Simulation summary

formula	symmetry	case	theory	remark	result
wurtzite gallium nitride	P63mc	iron interstitial defect (Fe_i)	the study of a defect in HSE06 (with r2SCAN's lattice and size correction)	-	defect's deepest level by HSE06, from the nearer band edge 1.26 eV
monoclinic Na4AlTiGe2O8(PO4)	Cc	calcium replacing sodium (Ca_Na)	the study of a defect in HSE06 (on r2SCAN's structures)	-	defect's deepest level by HSE06, from the nearer band edge 0.99 eV; dopant donor level below the conduction-band bottom, by HSE06 0.99 eV
cubic MgZn7Se8	F-43m	hafnium replacing magnesium (Hf_Mg)	the study of a defect in HSE06 (with r2SCAN's lattice and size correction)	-	defect's deepest level by HSE06, from the nearer band edge 0.75 eV
tetragonal Ag3Hg2In3Te8	P-4	zirconium replacing indium (Zr_In)	a hydrogen-like model (on r2SCAN's band mass)	a hydrogen-like estimate	defect's deepest level by HSE06, from the nearer band edge 0.00 eV; Zr's donor level below the conduction-band bottom, by HSE06 0.00 eV
Cd2OTe	I-42d	Ga on Cd's site	a hydrogen-like model (on r2SCAN's band mass)	a hydrogen-like estimate	defect's deepest level by HSE06, from the nearer band edge 0.00 eV; Ga's donor level below the conduction-band bottom, by HSE06 0.00 eV
tetragonal CuInSnSe4	I-4	aluminum interstitial defect (Al_i)	the study of a defect in HSE06 (with r2SCAN's lattice and size correction)	-	defect's deepest level by HSE06, from the nearer band edge 0.62 eV
tetradymite-type Bi2TeSe2	-	tantalum replacing bismuth (Ta_Bi)	the study of a defect in HSE06 (with r2SCAN+rVV10's lattice and size correction)	-	defect's deepest level by HSE06, from the nearer band edge 0.06 eV
orthorhombic Ti3Sn2O10	Cmm2	fluorine replacing oxygen (F_O)	the study of a defect in HSE06 (with r2SCAN's lattice and size correction)	-	defect's deepest level by HSE06, from the nearer band edge 0.42 eV; dopant donor level below the conduction-band bottom, by HSE06 0.42 eV
baddeleyite-type niobium oxynitride	-	hydrogen interstitial defect (H_i)	a hydrogen-like model (on r2SCAN+rVV10's band mass)	a hydrogen-like estimate	defect's deepest level by HSE06, from the nearer band edge 0.02 eV; interstitial hydrogen's donor level below the conduction-band bottom, by HSE06 0.02 eV
monoclinic Y2MoO6	-	fluorine replacing oxygen (F_O)	the study of a defect in HSE06 (with r2SCAN's lattice and size correction)	-	defect's deepest level by HSE06, from the nearer band edge 0.75 eV; dopant donor level below the conduction-band bottom, by HSE06 0.75 eV
cubic MgCd7Te8	F-43m	indium replacing cadmium (In_Cd)	a hydrogen-like model (on r2SCAN+rVV10's band mass)	a hydrogen-like estimate	defect's deepest level by HSE06, from the nearer band edge 0.02 eV; In's donor level below the conduction-band bottom, by HSE06 0.02 eV
rhombohedral Ca3MoO6	R-3	molybdenum-on-calcium antisite (Mo_Ca)	the study of a defect in HSE06 (with r2SCAN's lattice and size correction)	-	defect's deepest level by HSE06, from the nearer band edge 1.85 eV
rhombohedral Mg4Se3S	R3m	aluminum interstitial defect (Al_i)	the study of a defect in HSE06 (with r2SCAN+rVV10's lattice and size correction)	-	defect's deepest level by HSE06, from the nearer band edge 1.66 eV
tetragonal Ga2SiTe	I-42d	phosphorus replacing silicon (P_Si)	a hydrogen-like model (on r2SCAN's band mass)	a hydrogen-like estimate	defect's deepest level by HSE06, from the nearer band edge 0.01 eV; P's donor level below the conduction-band bottom, by HSE06 0.01 eV
CuAu-ordered Ga2SbAs	-	tin replacing gallium (Sn_Ga)	a hydrogen-like model (on r2SCAN+rVV10's band mass)	a hydrogen-like estimate	defect's deepest level by HSE06, from the nearer band edge 0.00 eV; Sn's donor level below the conduction-band bottom, by HSE06 0.00 eV
monoclinic Ag2ZnIn2S5	Cm	cobalt interstitial defect (Co_i)	the study of a defect in HSE06 (with r2SCAN's lattice and size correction)	-	defect's deepest level by HSE06, from the nearer band edge 0.47 eV
monoclinic USb2O6	C2/m	tellurium replacing antimony (Te_Sb)	the study of a defect in HSE06 (with r2SCAN+rVV10's lattice and size correction)	-	defect's deepest level by HSE06, from the nearer band edge 0.98 eV; dopant donor level below the conduction-band bottom, by HSE06 0.98 eV
Sr2OCl2	Ibam	F on O's site	a hydrogen-like model (on r2SCAN+rVV10's band mass)	a hydrogen-like estimate	defect's deepest level by HSE06, from the nearer band edge 0.06 eV; dopant donor level below the conduction-band bottom, by HSE06 0.06 eV
Mg4TiN4	P-1	O on N's site	a hydrogen-like model (on r2SCAN+rVV10's band mass)	a hydrogen-like estimate	defect's deepest level by HSE06, from the nearer band edge 0.04 eV; dopant donor level below the conduction-band bottom, by HSE06 0.04 eV
Bi4SeS5	C2/m	interstitial Cu	the study of a defect in HSE06 (with r2SCAN+rVV10's lattice and size correction)	-	defect's deepest level by HSE06, from the nearer band edge 0.41 eV
tetragonal CeNBr	P4/nmm	aluminum interstitial defect (Al_i)	the study of a defect in HSE06 (with r2SCAN's lattice and size correction)	-	defect's deepest level by HSE06, from the nearer band edge 0.95 eV
triclinic Ba4ZrN4	P-1	lanthanum replacing barium (La_Ba)	the study of a defect in HSE06 (with r2SCAN's lattice and size correction)	-	defect's deepest level by HSE06, from the nearer band edge 0.20 eV; La's donor level below the conduction-band bottom, by HSE06 0.20 eV
orthorhombic In4As3P	Pmm2	tin replacing indium (Sn_In)	a hydrogen-like model (on r2SCAN+rVV10's band mass)	a hydrogen-like estimate	defect's deepest level by HSE06, from the nearer band edge 0.00 eV; Sn's donor level below the conduction-band bottom, by HSE06 0.00 eV
Ba3V4O13	C2/c	Zr on Ba's site	the study of a defect in HSE06 (with r2SCAN's lattice and size correction)	-	defect's deepest level by HSE06, from the nearer band edge 1.80 eV